DFT results

rev-vdW-DF2 gives 4Hc-TaSe<sub>2</sub> a formation energy per atom of -0.81 eV atom⁻¹.
r2SCAN+rVV10 gives orthorhombic ScYS<sub>3</sub> (No. 62) a formation energy per atom of -2.33 eV atom⁻¹.
r²SCAN gives cubic AuLi (No. 225) a formation energy per atom of -0.27 eV atom⁻¹.
r²SCAN gives orthorhombic WCu<sub>3</sub>AsSe<sub>3</sub> (No. 35) (non-spin-polarized) a formation energy per atom of -0.25 eV atom⁻¹.
r2SCAN+rVV10 predicts that orthorhombic InIrMg (No. 70) has a formation energy per atom of -0.32 eV atom⁻¹.
r²SCAN predicts that trigonal Zr<sub>2</sub>InSiS<sub>2</sub> (No. 164) has a formation energy per atom of -1.10 eV atom⁻¹.
r2SCAN+rVV10 gives tetragonal MgLi<sub>2</sub>SiTe<sub>4</sub> (No. 121) a formation energy per atom of -0.72 eV atom⁻¹.
r²SCAN gives tetragonal Zr<sub>31</sub>BiO<sub>64</sub> (No. 119) a formation energy per atom of -3.63 eV atom⁻¹.
r²SCAN predicts that InRuO4 (P21/c) has a formation energy per atom of -1.37 eV atom⁻¹.
In the lab, CaC2O4 (phase not stated) shows a formation enthalpy of -1360.6 kJ/mol (single crystal, 298 K). r²SCAN predicts that orthorhombic CaC<sub>2</sub>O<sub>4</sub> (No. 53) has a formation energy per atom of -1.96 eV atom⁻¹.
r²SCAN predicts that monoclinic VTaTh<sub>2</sub>N<sub>6</sub> (No. 14) has a formation energy per atom of -1.55 eV atom⁻¹.
r²SCAN predicts that monoclinic Ca<sub>3</sub>HgO<sub>6</sub> (No. 5) has a formation energy per atom of -2.05 eV atom⁻¹.
r²SCAN predicts that cubic Ir<sub>2</sub>TaTi<sub>3</sub>O (No. 227) has a formation energy per atom of -1.34 eV atom⁻¹.
r²SCAN gives cubic Bi<sub>13</sub>O<sub>20</sub> (No. 197) a formation energy per atom of -1.25 eV atom⁻¹.
r2SCAN+rVV10 predicts that rhombohedral AlSiSe (No. 166) has a formation energy per atom of -0.57 eV atom⁻¹.
r²SCAN gives HfGe (P63/mmc) a formation energy per atom of -0.64 eV atom⁻¹.
HSE06 predicts that Ca2Hf3O8 (P-1) has a formation energy per atom of -3.46 eV atom⁻¹.
r²SCAN predicts that CoPt2Sn3 (P63/mmc) has a formation energy per atom of -0.38 eV atom⁻¹.
r²SCAN gives triclinic Zn<sub>2</sub>Ge<sub>3</sub>Ta<sub>2</sub>O<sub>13</sub> (No. 2) a formation energy per atom of -2.18 eV atom⁻¹.
r²SCAN gives HfNi4Ag (F-43m) a formation energy per atom of -0.32 eV atom⁻¹.
r²SCAN gives Cr2GeO6 (P42/mnm) a formation energy per atom of -2.03 eV atom⁻¹.
HSE06+D3 gives BAs (R3m) a formation energy per atom of -0.13 eV atom⁻¹.
HSE06 predicts that Li16O7(O2) (I4/mmm) has a formation energy per atom of -1.77 eV atom⁻¹.
r²SCAN predicts that orthorhombic V<sub>6</sub>N<sub>5</sub> (No. 65) has a formation energy per atom of -1.17 eV atom⁻¹.
r²SCAN predicts that orthorhombic PdLa<sub>2</sub>Ge<sub>6</sub> (No. 64) has a formation energy per atom of -0.65 eV atom⁻¹.
r2SCAN+rVV10 gives tetragonal BeZnCd<sub>2</sub>S<sub>4</sub> (No. 82) a formation energy per atom of -0.93 eV atom⁻¹.
r2SCAN+rVV10 predicts that orthorhombic PtBaTe<sub>2</sub> (No. 63) has a formation energy per atom of -1.05 eV atom⁻¹.
r²SCAN predicts that hexagonal Tl<sub>2</sub>GeO<sub>3</sub> (No. 176) has a formation energy per atom of -1.28 eV atom⁻¹.
PBEsol gives K2ReO3 (Immm) a formation energy per atom of -1.58 eV atom⁻¹.
r²SCAN predicts that orthorhombic TiLu<sub>2</sub>O<sub>5</sub> (No. 63) has a formation energy per atom of -3.62 eV atom⁻¹.
r²SCAN predicts that Mg3Sc5N7 (R3m) has a formation energy per atom of -1.58 eV atom⁻¹.
r2SCAN+U gives tetragonal Ti<sub>15</sub>AlO<sub>32</sub> (No. 119) a formation energy per atom of -3.24 eV atom⁻¹.